scalar-relativistic LDA run on an isolated pair of neutral P and Ca atoms, lowest electronic state found, relative to the separate atoms (remark: not checked against measurements) finished: V(r = 0.15 Å) = 10528.0 eV, V(r = 0.2 Å) = 6032.7 eV, V(r = 0.25 Å) = 3819.5 eV, V(r = 0.3 Å) = 2630.3 eV, V(r = 0.35 Å) = 1833.2 eV, V(r = 0.4 Å) = 1292.9 eV
scalar-relativistic Hartree-Fock run on isolated neutral Cl–Zr atom pair, lowest electronic state found, relative to the separate atoms (remark: not checked against measurements) finished: V(r = 0.25 Å) = 7480.0 eV, V(r = 0.3 Å) = 4903.2 eV, V(r = 0.35 Å) = 3413.7 eV, V(r = 0.4 Å) = 2450.2 eV, V(r = 0.45 Å) = 1743.5 eV, V(r = 0.5 Å) = 1270.7 eV
scalar-relativistic ωB97M-V run on an isolated pair of neutral Mn and Co atoms, lowest electronic state found, relative to the separate atoms (remark: not checked against measurements) finished: V(r = 0.6 Å) = 565.3 eV, V(r = 0.7 Å) = 306.7 eV, V(r = 0.8 Å) = 176.1 eV, V(r = 0.9 Å) = 103.3 eV, V(r = 1 Å) = 60.31 eV, V(r = 1.1 Å) = 35.22 eV
scalar-relativistic MP2 run on an isolated pair of neutral Ar and Co atoms, lowest electronic state found, relative to the separate atoms (remark: not checked against measurements) finished: V(r = 0.2 Å) = 9218.9 eV, V(r = 0.25 Å) = 5756.8 eV, V(r = 0.35 Å) = 2505.7 eV, V(r = 0.4 Å) = 1740.8 eV, V(r = 0.45 Å) = 1255.8 eV, V(r = 0.5 Å) = 935.7 eV
scalar-relativistic PBE0 run on isolated neutral Nb–Pt atom pair, lowest electronic state found, relative to the separate atoms (remark: not checked against measurements; lacks spin-orbit coupling, which matters here) finished: V(r = 1.1 Å) = 146.6 eV, V(r = 1.2 Å) = 89.58 eV, V(r = 1.3 Å) = 53.92 eV, V(r = 1.4 Å) = 31.41 eV, V(r = 1.5 Å) = 17.31 eV, V(r = 1.6 Å) = 8.487 eV
scalar-relativistic MP2 run on isolated neutral Nb–Ir atom pair, lowest electronic state found, relative to the separate atoms (remark: not checked against measurements) finished: V(r = 0.9 Å) = 383.1 eV, V(r = 1 Å) = 227.5 eV
scalar-relativistic CCSD(T) run on isolated neutral Al–Y atom pair, lowest electronic state found, relative to the separate atoms (remark: not checked against measurements) finished: V(r = 1.2 Å) = 50.15 eV, V(r = 1.3 Å) = 33.66 eV, V(r = 1.4 Å) = 22.70 eV, V(r = 1.5 Å) = 15.45 eV, V(r = 1.6 Å) = 10.62 eV, V(r = 1.8 Å) = 5.089 eV
scalar-relativistic PBE0 run on isolated neutral Mg–Bi atom pair, lowest electronic state found, relative to the separate atoms (remark: not checked against measurements; lacks spin-orbit coupling, which matters here) finished: V(r = 1.6 Å) = 13.36 eV, V(r = 1.8 Å) = 6.325 eV, V(r = 2 Å) = 2.676 eV, V(r = 2.2 Å) = 0.860 eV, V(r = 2.4 Å) = 0.066 eV, V(r = 2.6 Å) = -0.317 eV
scalar-relativistic MP2 run on isolated neutral Ar–Sn atom pair, lowest electronic state found, relative to the separate atoms (remark: not checked against measurements) finished: V(r = 1.2 Å) = 71.71 eV, V(r = 1.3 Å) = 49.65 eV, V(r = 1.4 Å) = 34.24 eV, V(r = 1.5 Å) = 23.55 eV, V(r = 1.6 Å) = 16.18 eV, V(r = 1.8 Å) = 7.658 eV
scalar-relativistic r²SCAN run on isolated neutral He–Re atom pair, lowest electronic state found, relative to the separate atoms (remark: not checked against measurements; lacks spin-orbit coupling, which matters here) finished: V(r = 2 Å) = 0.831 eV, V(r = 2.2 Å) = 0.534 eV, V(r = 2.4 Å) = 0.348 eV, V(r = 2.6 Å) = 0.226 eV, V(r = 2.8 Å) = 0.147 eV, V(r = 3 Å) = 0.095 eV
scalar-relativistic r²SCAN run on an isolated pair of neutral Cr and Mo atoms, lowest electronic state found, relative to the separate atoms (remark: not checked against measurements) finished: V(r = 2 Å) = -1.307 eV
scalar-relativistic LDA run on isolated neutral Ne–Hf atom pair, lowest electronic state found, relative to the separate atoms (remark: not checked against measurements) finished: V(r = 0.6 Å) = 565.9 eV, V(r = 0.7 Å) = 319.0 eV
scalar-relativistic LDA run on isolated neutral Co–Y atom pair, lowest electronic state found, relative to the separate atoms (remark: not checked against measurements) finished: V(r = 1.2 Å) = 29.51 eV, V(r = 1.3 Å) = 14.61 eV, V(r = 1.4 Å) = 5.580 eV, V(r = 1.5 Å) = 0.260 eV, V(r = 1.6 Å) = -2.738 eV, V(r = 1.8 Å) = -5.047 eV
scalar-relativistic LDA run on isolated neutral Hg–Tl atom pair, lowest electronic state found, relative to the separate atoms (remark: not checked against measurements) finished: V(r = 0.45 Å) = 8359.0 eV, V(r = 0.5 Å) = 5830.3 eV, V(r = 0.6 Å) = 3085.4 eV, V(r = 0.7 Å) = 1754.6 eV, V(r = 0.8 Å) = 1039.1 eV, V(r = 0.9 Å) = 637.3 eV
scalar-relativistic MP2 run on isolated neutral Ru–Bi atom pair, lowest electronic state found, relative to the separate atoms (remark: not checked against measurements; lacks spin-orbit coupling, which matters here) finished: V(r = 1.2 Å) = 132.8 eV, V(r = 1.4 Å) = 56.05 eV, V(r = 1.5 Å) = 34.98 eV, V(r = 1.6 Å) = 21.45 eV, V(r = 1.8 Å) = 6.337 eV, V(r = 2 Å) = 0.028 eV
scalar-relativistic CCSD(T) run on isolated neutral Ca–Cs atom pair, lowest electronic state found, relative to the separate atoms (remark: not checked against measurements) finished: V(r = 2.8 Å) = 1.755 eV, V(r = 3 Å) = 1.286 eV, V(r = 3.25 Å) = 0.810 eV, V(r = 3.5 Å) = 0.430 eV, V(r = 3.75 Å) = 0.182 eV, V(r = 4 Å) = 0.035 eV
scalar-relativistic r²SCAN run on isolated neutral Ir–Au atom pair, lowest electronic state found, relative to the separate atoms (remark: not checked against measurements; lacks spin-orbit coupling, which matters here) finished: V(r = 1.2 Å) = 130.2 eV, V(r = 1.3 Å) = 82.72 eV, V(r = 1.4 Å) = 51.97 eV, V(r = 1.5 Å) = 32.15 eV, V(r = 1.6 Å) = 19.39 eV, V(r = 1.8 Å) = 5.875 eV
scalar-relativistic PBE0 run on an isolated pair of neutral N and W atoms, lowest electronic state found, relative to the separate atoms (remark: not checked against measurements; lacks spin-orbit coupling, which matters here) finished: V(r = 0.8 Å) = 134.0 eV, V(r = 0.9 Å) = 74.27 eV, V(r = 1 Å) = 40.07 eV, V(r = 1.1 Å) = 20.04 eV, V(r = 1.2 Å) = 8.094 eV, V(r = 1.3 Å) = 0.999 eV
scalar-relativistic r²SCAN run on isolated neutral Tc–Ru atom pair, lowest electronic state found, relative to the separate atoms (remark: not checked against measurements) finished: V(r = 0.7 Å) = 913.3 eV, V(r = 0.8 Å) = 531.3 eV, V(r = 0.9 Å) = 308.2 eV
scalar-relativistic LDA run on isolated neutral Zn–Ru atom pair, lowest electronic state found, relative to the separate atoms (remark: not checked against measurements) finished: V(r = 0.3 Å) = 8336.3 eV, V(r = 0.35 Å) = 5598.8 eV, V(r = 0.4 Å) = 3872.4 eV, V(r = 0.45 Å) = 2775.3 eV, V(r = 0.5 Å) = 2036.5 eV, V(r = 0.6 Å) = 1063.2 eV
scalar-relativistic Hartree-Fock run on isolated neutral S–Pd atom pair, lowest electronic state found, relative to the separate atoms (remark: not checked against measurements) finished: V(r = 2 Å) = -0.517 eV
scalar-relativistic r²SCAN run on an isolated pair of neutral Ni and Cs atoms, lowest electronic state found, relative to the separate atoms (remark: not checked against measurements) finished: V(r = 1.3 Å) = 36.43 eV, V(r = 1.4 Å) = 22.45 eV, V(r = 1.5 Å) = 13.48 eV, V(r = 1.6 Å) = 7.732 eV, V(r = 1.8 Å) = 1.869 eV, V(r = 2 Å) = -0.183 eV
scalar-relativistic Hartree-Fock run on isolated neutral Fe–Co atom pair, lowest electronic state found, relative to the separate atoms (remark: not checked against measurements) finished: V(r = 1.2 Å) = 32.65 eV, V(r = 1.3 Å) = 23.50 eV, V(r = 1.4 Å) = 16.66 eV, V(r = 1.5 Å) = 11.79 eV, V(r = 1.6 Å) = 8.461 eV, V(r = 1.8 Å) = 4.705 eV
scalar-relativistic LDA run on an isolated pair of neutral Fe atoms, lowest electronic state found, relative to the separate atoms (remark: not checked against measurements) finished: V(r = 0.6 Å) = 555.1 eV, V(r = 0.7 Å) = 297.5 eV, V(r = 0.8 Å) = 167.5 eV, V(r = 0.9 Å) = 94.70 eV, V(r = 1 Å) = 51.95 eV, V(r = 1.1 Å) = 27.08 eV